Calculated properties

transfer of one hydrogen atom from H2O* to the surface, leaving OH*, on Ir(211) initially covered with 1.6 Cp rings/nm², 1.82 nm² of surface per periodic cell; harmonic transition-state theory on optB88-vdW//rev-vdW-DF2 (remark: the same calculation in rev-vdW-DF2 missed its lab check on clean surfaces' barriers); log10 of the forward rate constant in s⁻¹ at 200 °C: 8.2; log10 of the forward rate constant in s⁻¹ at 300 °C: 9.0; log10 of the forward rate constant in s⁻¹ at 400 °C: 9.6; log10 kb (s⁻¹ per site, unit coverages) at 300 °C: 2.9
elementary step N2H4* → NH2NH* + H* on EtCp-covered Rh(111) (1.9 EtCp nm⁻²), 1.57 nm² of surface per periodic cell; harmonic transition-state theory on r2SCAN+rVV10//rev-vdW-DF2 (remark: the same calculation in rev-vdW-DF2 missed its lab check on clean surfaces' barriers; the slab's lower magnetic state isn't used); log10 of the forward rate constant in s⁻¹ at 200 °C: 5.5; log10 of the forward rate constant in s⁻¹ at 300 °C: 6.6; log10 of the forward rate constant in s⁻¹ at 400 °C: 7.4; log10 kb (s⁻¹ per site, unit coverages) at 300 °C: 3.2
reaction Ru(hfac)2(CO)2* → Ru(CF3C(O)CC(CF3)O)(hfac)(CO)2* + H* on Ru(0001) precovered with 23.9 B per nm², 1.59 nm² cell, hfac: hexafluoroacetylacetonate; harmonic transition-state theory on r2SCAN+rVV10//rev-vdW-DF2 (remark: the same calculation in rev-vdW-DF2 missed its lab check on clean surfaces' barriers; the barrier may be too high, as the path starts above the reactants' lowest state; the search may have missed a lower arrangement of the layer; may be too fast, as any rise to the separated fragments isn't counted); log10 of the forward rate constant in s⁻¹ at 200 °C: 0.0; log10 of the forward rate constant in s⁻¹ at 300 °C: 2.3; log10 of the forward rate constant in s⁻¹ at 400 °C: 3.9; log10 of the reactive sticking probability at 300 °C: -6.2